Computed values

- calcium silver germanide (CaAgGe₂) (Pnma, No. 62), (110) surface, 9.2 Å slab: DFT-r2SCAN mean distance to the closest neighbouring atom 2.632 Å, slab thickness between the outermost nuclei 9.333 Å, smallest interatomic separation 2.388 Å